Computed values

Q: What does LDA give for SnGeS4 (space group No. 10) ([010]–[001] shear strain: +6.75%)?
A: The shear stress is 3.865 GPa.

Q: What does GGA-PBEsol give for Cu4Ni (space group No. 166) ([1-100]–[0001] shear strain: +3.6%) (remark: doubtful)?
A: The shear stress is 1.856 GPa.

Q: What does rigid-ion Morse (force field) give for Mg2GeSiO6 (space group No. 9) ([100]–[010] shear strain: +1.5%)?
A: The shear stress is 0.437 GPa.

Q: What does GGA-PBEsol give for red copper oxide (Cu2O) (space group No. 224) ([001]–[110] shear strain: +4.5%) (remark: doubtful)?
A: The shear stress is 0.173 GPa.

Task: estimate the GGA-PBEsol result for Fe2PrGe2 (space group No. 139) ([100]–[001] shear strain: +1.12%).
Answer: shear stress 0.818 GPa

Task: estimate the r2SCAN+D3(BJ) result for Te (space group Pm-3m) (+4.5% shear strain between [110] and [001]).
Answer: shear stress 0.191 GPa

Task: estimate the GGA-PBE result for NiCo2Cu (space group No. 25) ([100]–[001] shear strain: +2.25%) (remark: doubtful).
Answer: shear stress 1.592 GPa

Task: estimate the PBEsol+D3(BJ) result for CsCNS (space group Pnma) (+2.4% shear strain between [010] and [001]).
Answer: shear stress 0.055 GPa

Task: estimate the MACE-MPA-0 (machine-learned potential) result for Ti2HfSr3O9 (space group No. 123) ([100]–[001] shear strain: +2.25%).
Answer: shear stress 2.147 GPa

Q: What does PET-OMat-S (machine-learned potential) give for K3TaNb2O9 (space group P4mm) (+4.5% shear strain between [110] and [001])?
A: The shear stress is 3.304 GPa.

Q: What does GGA-PBE give for Ti3HfO8 (space group No. 115) ([110]–[001] shear strain: +4.5%)?
A: The shear stress is 1.730 GPa.

Q: What does GGA-PBEsol give for TiHfN2O (space group No. 8) ([100]–[010] shear strain: +2.25%)?
A: The shear stress is 2.542 GPa.